First-principles data

| Formula | Space group | Method | Result |
|---|---|---|---|
| Sr$_{2}$CuIrO$_{6}$ (strontium copper iridium oxide) | I4/m, No. 87 | r²SCAN | gap slope with pressure -7.5 meV/GPa; theoretical gap slope with log volume 1.03 eV; theoretical least direct gap slope with log volume 1.10 eV; log moment slope with log volume 0.15; hydrostatic bulk modulus 137 GPa |
| TlCl$_{2}$ (thallium chloride) | I4$_{1}$/a, No. 88 | r2SCAN+rVV10 | gap slope with pressure -170 meV/GPa; theoretical gap slope with log volume 3.36 eV; theoretical least direct gap slope with log volume 3.28 eV; hydrostatic bulk modulus 19.8 GPa |
| Au1 K1 O8 S2 | C2/c, No. 15 | r²SCAN | gap slope with pressure -2.6 meV/GPa; theoretical gap slope with log volume 0.06 eV; theoretical least direct gap slope with log volume -0.35 eV; hydrostatic bulk modulus 21.8 GPa |
| FeZrF$_{6}$ (iron zirconium fluoride) | Immm, No. 71 | r2SCAN+U | gap slope with pressure -34.5 meV/GPa; theoretical gap slope with log volume 2.85 eV; theoretical least direct gap slope with log volume 2.77 eV; log moment slope with log volume 0.00; hydrostatic bulk modulus 82.7 GPa |
| SrPdO$_{3}$ (strontium palladium oxide) | Cmcm, No. 63 | r²SCAN | gap slope with pressure 9.4 meV/GPa; theoretical gap slope with log volume -1.43 eV; theoretical least direct gap slope with log volume -1.53 eV; hydrostatic bulk modulus 151 GPa |
| Ca4 O1 P2 | I4/mmm, No. 139 | r²SCAN | gap slope with pressure -21.6 meV/GPa; theoretical gap slope with log volume 1.45 eV; theoretical least direct gap slope with log volume 1.17 eV; hydrostatic bulk modulus 66.8 GPa |
| LiZnAsO4 | R3 | r²SCAN | gap slope with pressure 36.2 meV/GPa; theoretical gap slope with log volume -2.84 eV; theoretical least direct gap slope with log volume -2.84 eV; hydrostatic bulk modulus 78.5 GPa |
| Ge1 S4 Si1 | I$\bar{4}$, No. 82 | r²SCAN | gap slope with pressure -72.5 meV/GPa; theoretical gap slope with log volume 1.81 eV; theoretical least direct gap slope with log volume -0.28 eV; hydrostatic bulk modulus 25.0 GPa |